DFT results

According to PBEsol on HSE06 geometries, a native nitrogen interstitial paired with a zirconium substitutional on aluminum in 2H-AlN (charge +1, spin 1/2, about C1 symmetry, nucleus: Al with 4 N at 1.79 to 1.86 Å, 1.79 Å from the atom with the most spin) has a ²⁷Al quadrupolar coupling constant of 5.18 MHz and a net unpaired spin inside the atomic Voronoi polyhedron of 0.007 electrons.
At the r²SCAN on HSE06 geometries level, interstitial hydrogen paired with a gallium substitutional on aluminum in alpha-Al2O3 (space group R-3c, #167) (charge 0, spin 1/2, about C3 symmetry, nucleus: Al with 6 O at 1.89 to 1.96 Å and 1 H at 1.96 Å, 1.96 Å from the atom with the most spin) (remark: this charge is never the stable one) shows a ²⁷Al quadrupolar coupling constant of 0.60 MHz and a net unpaired spin inside the atomic Voronoi polyhedron of -0.001 electrons.